- orthorhombic La₂Au₄GaSi₃ [C222], In atom occupying a Si lattice site (4-fold site), on 1 of 9 sublattice sites: r²SCAN DOS within ~0.4 eV of E_F 0.331 states/eV per atom
- tetragonal Hf₅AlPb₂ [I4/mcm]: HSE06 DOS within ~0.4 eV of E_F 0.613 states/eV per atom
- tetragonal NaPrTiO₄ [P4/nmm], S atom occupying an O lattice site (5-fold site), S doping level: 12.5%: LDA+U+SOC DOS within ~0.4 eV of E_F 0.005 states/eV per atom, M_tot per cell 3.83 μ_B, highest spin magnetic moment among all atomic sites 1.854 μ_B, maximum absolute local orbital moment 2.881 μ_B
- monoclinic TaMo₃Se₄Te₄ [Cm]: PBEsol DOS within ~0.4 eV of E_F 0.347 states/eV per atom
- orthorhombic CaAg₂In₅ [Immm], Li atom occupying an Ag lattice site, on 1 of 6 sublattice sites: r2SCAN+SOC DOS within ~0.4 eV of E_F 0.298 states/eV per atom
- tetragonal nickel rhodite [I4₁/amd], N atom occupying an O lattice site, on 1 of 16 sublattice sites: PBEsol DOS within ~0.4 eV of E_F 0.658 states/eV per atom, spin polarization P close to the Fermi level -45.07 %, M_tot per cell 8.535 μ_B, highest spin magnetic moment among all atomic sites 1.313 μ_B
- Hf3Co3Ga [Cmcm], neutral Co vacancy (9-fold site), 42-atom cell: PBEsol DOS within ~0.4 eV of E_F 0.865 states/eV per atom
- tetragonal MnGe₂ [I4/mcm], Bi atom occupying a Ge lattice site, on 1 of 16 sublattice sites: r²SCAN DOS within ~0.4 eV of E_F 0.450 states/eV per atom, spin polarization P close to the Fermi level -19.55 %, M_tot per cell 15.79 μ_B, highest spin magnetic moment among all atomic sites 2.340 μ_B
- 2H-niobium diselenide: v2-sregTM DOS within ~0.4 eV of E_F 0.729 states/eV per atom
- Mn3FeB4 [Pm]: LDA (VWN) DOS within ~0.4 eV of E_F 0.660 states/eV per atom, spin polarization P close to the Fermi level -2.41 %, highest spin magnetic moment among all atomic sites 1.717 μ_B
- FeAl3Si2 [I4cm], neutral Fe vacancy, 24-atom cell: HSE06 DOS within ~0.4 eV of E_F 0.260 states/eV per atom
- orthorhombic TaNb₃Pt₈ [Immm]: HSE06 DOS within ~0.4 eV of E_F 0.324 states/eV per atom